Crystal	Space group	System	Method	Remark	Result
MgZn3Se4 (magnesium zinc selenide)	No. 215	-	PW91	doubtful: it includes the strain energy of another functional's geometry	enthalpy of mixing ΔH_mix from the F-43m end members ZnSe and MgSe 10.75 meV per atom
intermetallic Ni2In3	No. 164	point defect V_In^{0} (6-fold site), 30-atom supercell, Ni-rich conditions	DFT-PBE	doubtful: it includes the strain energy of another functional's geometry	energy of formation 1.49 eV
intermetallic AlCu	No. 187	(11-20) slab, 5.6 Å thick film	DFT-PBE	-	surface energy 1.12 J/m^2
Sn4TeSe3	No. 221	-	DFT-PBE	-	E_f -0.37 eV atom⁻¹
Ga2In2PSb3	No. 5	-	DFT (r2SCAN)	doubtful: it includes the strain energy of another functional's geometry	E_f -0.25 eV atom⁻¹
MgCd2ZnO4 (magnesium cadmium zinc oxide)	No. 156	point defect Cd_Mg^{0}, 32-atom supercell, referenced to the pure elements	DFT-PBEsol	-	energy of formation 3.20 eV
PbI2	P42/mnm	(001) surface, 4.7 Å film	DFT-PBEsol	-	electron affinity (EA) 3.59 eV
GeSb2Se2Te2	No. 166	-	SevenNet-l3i5 (machine-learned potential)	-	second-order elastic constant C44 12.32 GPa; ν (Hill average) 0.384; polycrystalline P-wave velocity 3.243 km s⁻¹; v_t (polycrystal) 1.407 km s⁻¹; θ_D from elastic constants 156.1 K